Formula	Symmetry	Functional	Result
monoclinic ThI2Cl2	#12	r2SCAN+rVV10	⟨V_Bader⟩(Th) 21.0 Å³; ⟨V_Bader⟩(I) 52.1 Å³; ⟨V_Bader⟩(Cl) 30.6 Å³
hexagonal Zr6RhAs2	#189	DFT-r2SCAN	⟨V_Bader⟩(Zr) 17.3 Å³; ⟨V_Bader⟩(Rh) 25.1 Å³; ⟨V_Bader⟩(As) 25.4 Å³
trigonal SrMgNiF6	#163	r2SCAN+U	⟨V_Bader⟩(Sr) 17.6 Å³; ⟨V_Bader⟩(Mg) 4.4 Å³; ⟨V_Bader⟩(Ni) 8.8 Å³; ⟨V_Bader⟩(F) 15.5 Å³
Pd5Zn2Al	Pbam	DFT-r2SCAN	⟨V_Bader⟩(Pd) 17.2 Å³; ⟨V_Bader⟩(Zn) 11.1 Å³; ⟨V_Bader⟩(Al) 5.9 Å³
LaYMg6	P-6m2	DFT-r2SCAN	⟨V_Bader⟩(La) 31.4 Å³; ⟨V_Bader⟩(Y) 23.4 Å³; ⟨V_Bader⟩(Mg) 25.9 Å³
Ba2AtBr3	P-4m2	r2SCAN+rVV10	⟨V_Bader⟩(Ba) 28.5 Å³; ⟨V_Bader⟩(At) 52.6 Å³; ⟨V_Bader⟩(Br) 41.5 Å³
tetragonal Ni4Pt5	#139	DFT-r2SCAN	⟨V_Bader⟩(Ni) 10.1 Å³; ⟨V_Bader⟩(Pt) 16.1 Å³
tetragonal SrAu4Ge3	#123	DFT-r2SCAN	⟨V_Bader⟩(Sr) 18.4 Å³; ⟨V_Bader⟩(Au) 23.6 Å³; ⟨V_Bader⟩(Ge) 17.7 Å³
trigonal K3PaSn2O6	#164	DFT-r2SCAN	⟨V_Bader⟩(K) 19.4 Å³; ⟨V_Bader⟩(Pa) 15.5 Å³; ⟨V_Bader⟩(Sn) 28.8 Å³; ⟨V_Bader⟩(O) 16.2 Å³
tetragonal FrLiCdSe2	#119	r2SCAN+rVV10	⟨V_Bader⟩(Fr) 41.1 Å³; ⟨V_Bader⟩(Li) 3.8 Å³; ⟨V_Bader⟩(Cd) 21.4 Å³; ⟨V_Bader⟩(Se) 38.4 Å³
triclinic Fe13O15	#2	r2SCAN+U	⟨V_Bader⟩(Fe) 8.8 Å³; ⟨V_Bader⟩(O) 12.1 Å³
orthorhombic Ra2ZnBi2	#72	r2SCAN+rVV10	⟨V_Bader⟩(Ra) 36.5 Å³; ⟨V_Bader⟩(Zn) 18.6 Å³; ⟨V_Bader⟩(Bi) 53.8 Å³
tetragonal ScIn	#123	DFT-r2SCAN	⟨V_Bader⟩(Sc) 13.8 Å³; ⟨V_Bader⟩(In) 30.7 Å³
PtCuAg2	Pmm2	DFT-r2SCAN	⟨V_Bader⟩(Pt) 18.3 Å³; ⟨V_Bader⟩(Cu) 11.7 Å³; ⟨V_Bader⟩(Ag) 15.7 Å³
rhombohedral FePdPt2	#160	DFT-r2SCAN	⟨V_Bader⟩(Fe) 10.4 Å³; ⟨V_Bader⟩(Pd) 14.8 Å³; ⟨V_Bader⟩(Pt) 16.6 Å³
orthorhombic Sn2O(CO3)	#19	DFT-r2SCAN	⟨V_Bader⟩(Sn) 26.2 Å³; ⟨V_Bader⟩(C) 3.4 Å³; ⟨V_Bader⟩(O) 14.7 Å³
NaAlP	C2/m	DFT-r2SCAN	⟨V_Bader⟩(Na) 10.2 Å³; ⟨V_Bader⟩(Al) 12.9 Å³; ⟨V_Bader⟩(P) 41.5 Å³
cubic BaPtGe	#198	DFT-r2SCAN	⟨V_Bader⟩(Ba) 27.4 Å³; ⟨V_Bader⟩(Pt) 29.2 Å³; ⟨V_Bader⟩(Ge) 21.7 Å³
monoclinic Rb2PaS3	#12	r2SCAN+rVV10	⟨V_Bader⟩(Rb) 27.9 Å³; ⟨V_Bader⟩(Pa) 21.1 Å³; ⟨V_Bader⟩(S) 34.5 Å³
monoclinic Ag2Pt(NH3)4(C2O4)2	#14	r2SCAN+rVV10	⟨V_Bader⟩(Ag) 24.3 Å³; ⟨V_Bader⟩(Pt) 19.6 Å³; ⟨V_Bader⟩(C) 4.8 Å³; ⟨V_Bader⟩(O) 14.9 Å³; ⟨V_Bader⟩(N) 15.0 Å³; ⟨V_Bader⟩(H) 3.2 Å³
orthorhombic Cs3CdBr6	#36	r2SCAN+rVV10	⟨V_Bader⟩(Cs) 40.5 Å³; ⟨V_Bader⟩(Cd) 19.1 Å³; ⟨V_Bader⟩(Br) 42.4 Å³
hexagonal SrGaSi	#194	DFT-r2SCAN	⟨V_Bader⟩(Sr) 20.0 Å³; ⟨V_Bader⟩(Ga) 23.9 Å³; ⟨V_Bader⟩(Si) 27.7 Å³
monoclinic TlGeF3	#11	r2SCAN+rVV10	⟨V_Bader⟩(Tl) 28.3 Å³; ⟨V_Bader⟩(Ge) 18.3 Å³; ⟨V_Bader⟩(F) 15.4 Å³
orthorhombic FeCo3	#71	DFT-r2SCAN	⟨V_Bader⟩(Fe) 10.7 Å³; ⟨V_Bader⟩(Co) 11.3 Å³
trigonal InTiTaO6	#163	DFT-r2SCAN	⟨V_Bader⟩(In) 11.8 Å³; ⟨V_Bader⟩(Ti) 6.8 Å³; ⟨V_Bader⟩(Ta) 8.9 Å³; ⟨V_Bader⟩(O) 12.9 Å³
SmCoSb2	P4/nmm	DFT-r2SCAN	⟨V_Bader⟩(Sm) 19.1 Å³; ⟨V_Bader⟩(Co) 14.4 Å³; ⟨V_Bader⟩(Sb) 29.2 Å³
orthorhombic Ni5RuZn6	#65	DFT-r2SCAN	⟨V_Bader⟩(Ni) 12.1 Å³; ⟨V_Bader⟩(Ru) 16.0 Å³; ⟨V_Bader⟩(Zn) 11.0 Å³
orthorhombic Mg3Ga9Al2	#71	DFT-r2SCAN	⟨V_Bader⟩(Mg) 7.3 Å³; ⟨V_Bader⟩(Ga) 22.8 Å³; ⟨V_Bader⟩(Al) 13.6 Å³
triclinic Pb2HgCrO6	#2	r2SCAN+rVV10	⟨V_Bader⟩(Pb) 22.5 Å³; ⟨V_Bader⟩(Hg) 21.7 Å³; ⟨V_Bader⟩(Cr) 7.2 Å³; ⟨V_Bader⟩(O) 14.9 Å³
monoclinic Rb3ScSb2Te6	#12	r2SCAN+rVV10	⟨V_Bader⟩(Rb) 30.0 Å³; ⟨V_Bader⟩(Sc) 12.3 Å³; ⟨V_Bader⟩(Sb) 25.3 Å³; ⟨V_Bader⟩(Te) 46.2 Å³
Y2NiTe	Cmcm	DFT-r2SCAN	⟨V_Bader⟩(Y) 17.3 Å³; ⟨V_Bader⟩(Ni) 26.0 Å³; ⟨V_Bader⟩(Te) 38.9 Å³
orthorhombic AgAuSe	#63	DFT-r2SCAN	⟨V_Bader⟩(Ag) 20.4 Å³; ⟨V_Bader⟩(Au) 25.8 Å³; ⟨V_Bader⟩(Se) 25.2 Å³